[optB88-vdW//r2SCAN+rVV10] W(110) (clean surface), reaction Hf(NMe2)4 → Hf(NMe2)3* + NMe2* (Hf(NMe2)4 = tetrakis(dimethylamido)hafnium) at a full inhibitor layer of (diethylamino)trimethylsilane (bound by SiMe3(NEt2) → SiC7H18N* + ½ H2; 2.0 per nm²), supercell area of 1.48 nm² (remark: not checked against measurements; other bonds change too; the inhibitors move aside, over an unknown barrier): reaction energy (from the separated reactants to the adsorbed products) = 0.86 eV
[r2SCAN+rVV10] Ir(111) with a terrace Br density of 1.0 per nm², etch step *IrBr2 + *Br → IrBr3(g) (the Ir is an adatom, and takes Br from the terrace), cell area 1.02 nm² (remark: not checked against measurements; the product is barely a minimum): reaction energy (to the adsorbed products, before desorption) = 0.33 eV
[RPBE//rev-vdW-DF2] AlH(CH3)Cl* → AlHCl* + CH3* on the Al-terminated γ-TiAl (110) surface (remark: this method puts whole depositions too far uphill): reaction energy (each species adsorbed separately) = 0.31 eV
[r2SCAN+rVV10//rev-vdW-DF2] the reaction SiH4* → SiH3* + H* on Mo(110) precovered with 4.5 N(CH3)2 per nm², 1.12 nm² cell (remark: not checked against measurements; the layer rearranges into a higher form than its reference, and a lower one may exist; an adsorbed state may be short-lived; it may split as it lands): reaction energy (each species adsorbed separately) = -1.30 eV
[RPBE//rev-vdW-DF2] the reaction Rh(Cp)* + H* → Rh* + CpH* on Si-terminated MnP-type RhSi(011) (axes b < a < c) (remark: this method puts whole depositions too far uphill): reaction energy (each species adsorbed separately) = 1.24 eV
[rev-vdW-DF2] surface reaction CH3CH2OH(ad) → CH3CH2O(ad) + H(ad) on ethylbenzene-modified Ru(0001) (1.3 molecules nm⁻²), 1.59 nm² cell, PhEt: ethylbenzene (remark: not checked against measurements): reaction energy (each species adsorbed separately) = -0.67 eV
[r2SCAN+rVV10//rev-vdW-DF2] the reaction MoO2(NH)* → MoO(NH)* + O* on Mo/N-terminated β-Mo2N(001) (remark: this method puts whole depositions too far uphill): reaction energy (each species adsorbed separately) = 0.23 eV
[optB88-vdW//rev-vdW-DF2] the reaction Co(cyclo[CCHCHCHCH])(Cp)* → Co(Cp)* + cyclo[CCHCHCHCH]* on Co(0001) (remark: this method puts whole depositions too far uphill): reaction energy (each species adsorbed separately) = 0.64 eV
[rev-vdW-DF2//r2SCAN+rVV10] Si(100)-(2×1):Cl with one Cl per dimer atom, reaction GeH4 → GeH3* + H* (opening one of the surface's Si-Si bonds), supercell area of 1.18 nm² (remark: not checked against measurements): reaction energy (from the separated reactants to the adsorbed products) = 0.42 eV
[r2SCAN+rVV10//rev-vdW-DF2] reaction Al(N(CH3)2)3* + Ni(tmeda)Cl2* → Al(N(CH3)2)3Cl* + Ni(tmeda)Cl* on Al/Ni-terminated NiAl(110), tmeda: tetramethylethylenediamine (remark: this method puts whole depositions too far uphill): reaction energy (each species adsorbed separately) = -0.43 eV
[HSE06-D3(BJ)//r2SCAN+rVV10] SiOCH, modeled as methylated amorphous SiO2 with 2.8 Si-CH3 and 1.4 OH per nm², reaction imidazole → N2C3H3* + H* (by N-H scission, opening one of the surface's Si-O bonds), supercell area of 1.45 nm² (remark: not checked against measurements; one patch of a glass that a learned potential made; the slab may have a lower form): reaction energy (from the separated reactants to the adsorbed products) = 0.92 eV
[PBE0-D3(BJ) on r2SCAN+rVV10 geometries] amorphous HfO2, reaction Hf-O + HBr → Hf-Br + H-O of one molecule with one Hf-O bond, mean over 3 typical bonds (remark: the same calculation in r2SCAN+rVV10 missed its lab check on reaction energies; a learned potential made the glass; the search is unsure in glasses with a metal; many such bonds gave no path; at some sites it includes a lasting rearrangement of the glass): reaction energy (from the free gas and the empty glass, negative if favourable) = 1.93 eV
[rev-vdW-DF2] the reaction CH3CCHC(CH3)O* → CH3CCHCCH3* + O* on Al/Ir-terminated IrAl(110) (remark: not checked against measurements): reaction energy (each species adsorbed separately) = -0.52 eV
[r2SCAN+rVV10] Si3N4 (amorphous, surface NH2: 4.3 nm⁻², surface NH: 4.3 nm⁻²), etch step (*N)3Si(NH2) + HF(g) + HF(g) → (*N)2SiF(NH2) + *NH + HF(g) (HF breaking the Si-N back bond, with a second HF as the proton's relay), at the silicon atom originally bound to nitrogen at 1.72, 1.75, 1.77 and 1.77 Å, with the 1.77 Å bond being cleaved, 1.16 nm² slab model (remark: not checked against measurements; its edge-sharing tetrahedra may be unusually reactive; one patch of a glass that a learned potential made; one site of one small amorphous model; the surface is metastable, as it has a lower form): reaction energy (from the separated reactants to the separated products) = -1.23 eV
[rev-vdW-DF2] the reaction Ni(CH2CHCH)(Cp)* → Ni(Cp)* + CH2CHCH* on Si-terminated NiSi2(111) (remark: this method puts whole depositions too far uphill): reaction energy (each species adsorbed separately) = -0.59 eV
[r2SCAN+rVV10] organosilicate glass (SiCOH) with one methyl group to each Si (modelled as Si22C22O33H66), reaction Si-CH3 + HF → Si-F + CH4 of one molecule with one Si-CH3 bond, at one 1.85 Å bond picked for a low transition state, with the attacked Si bonded to 2 O and 2 C, and the leaving C to 3 H and 1 Si at angles of 111°, 111° and 113° to the bond (remark: this method missed its lab check on reaction energies; the glass is a bond-switching model): reaction energy (from the free gas and the empty glass, with the by-product removed to the gas, negative if favourable) = -1.64 eV